With r²SCAN, we obtain for the Zn_Si defect (site 1 of 2) in orthorhombic TiNiSi₂ (Pmm2) (1 out of 16) an electronic density of states near the Fermi level (within about 0.4 eV) of 0.474 states/eV per atom.
Calculations on orthorhombic LiSr₂Ge₃ (Pnnm) with GGA-PBEsol yield an electronic density of states near the Fermi level (within about 0.4 eV) of 0.252 states/eV per atom.
With GGA-PBEsol, we obtain for trigonal Ga₂AlN₂P (P3m1) an electronic density of states near the Fermi level (within about 0.4 eV) of 0.068 states/eV per atom.
With r²SCAN, we obtain for the neutral Hᵢ defect in tetragonal SrN₂ (I4/mmm) (24-atom supercell) an electronic density of states near the Fermi level (within about 0.4 eV) of 0.494 states/eV per atom.
Calculations on the Sb_Ta defect in theta-TaN (P6̄m2) (1 out of 18) with optB88-vdW yield an electronic density of states near the Fermi level (within about 0.4 eV) of 0.060 states/eV per atom.
With r²SCAN, we obtain for the neutral Ge_Nb defect in trigonal NbGe₂ (P3₂12) (27-atom supercell) (remark: doubtful: the average over energy may be far from the value at the Fermi level itself, and can even change the other way) an electronic density of states near the Fermi level (within about 0.4 eV) of 0.350 states/eV per atom.
With optB88-vdW, we obtain for NbSeTe (P-3m1) (remark: doubtful) an electronic density of states near the Fermi level (within about 0.4 eV) of 0.763 states/eV per atom.
Calculations on a neutral Ta-on-Al antisite (site 2 of 5) in TaWAl10 (P312) (36-atom cell) with r²SCAN yield an electronic density of states near the Fermi level (within about 0.4 eV) of 0.226 states/eV per atom.